Computed values

Compound	Space group	Case	Functional	Remark	Result
Mo2V2S5Se3	P3m1	+1.6% uniaxial strain along [1-100]	PBE+D3(BJ)	-	density of states within about 0.4 eV of the Fermi level 0.270 states/eV per atom; spin polarisation near the Fermi level -19.44 %; largest spin moment on one atom 0.786 μB; energy relative to the unstrained cell 2.403 meV/atom; uniaxial stress, positive in tension 2.734 GPa
hexagonal W2TaReS8	P-6m2	+1% uniaxial strain along [11-20]	PBE+D3(BJ)	-	density of states within about 0.4 eV of the Fermi level 0.361 states/eV per atom; spin polarisation near the Fermi level 12.45 %; largest spin moment on one atom 0.384 μB; energy relative to the unstrained cell 0.906 meV/atom; uniaxial stress, positive in tension 1.597 GPa
hexagonal RbAu4In6	P-6m2	-	r²SCAN	-	density of states within about 0.4 eV of the Fermi level 0.324 states/eV per atom
NbWMo2Se8	P3m1	-3% biaxial strain in the (0001) plane, other dimensions held	rev-vdW-DF2	-	density of states within about 0.4 eV of the Fermi level 0.248 states/eV per atom
monoclinic Hf2CN	C2/m	-1% uniaxial strain along [100]	GGA-PBEsol	-	density of states within about 0.4 eV of the Fermi level 0.203 states/eV per atom; energy relative to the unstrained cell 1.807 meV/atom; uniaxial stress, positive in tension -4.476 GPa
hexagonal ZrMn6Sn6	P6/mmm	-	GGA-PBEsol	doubtful: the average over energy may be far from the value at the Fermi level itself, and can even change the other way	density of states within about 0.4 eV of the Fermi level 0.558 states/eV per atom; spin polarisation near the Fermi level 1.22 %
monoclinic ZnC2S4	P21/c	-1.5% uniaxial strain along [001]	rev-vdW-DF2	-	density of states within about 0.4 eV of the Fermi level 0.268 states/eV per atom; energy relative to the unstrained cell 0.459 meV/atom; uniaxial stress, positive in tension -0.395 GPa
hexagonal NbW3Se8	P-6m2	-	LDA	-	density of states within about 0.4 eV of the Fermi level 0.222 states/eV per atom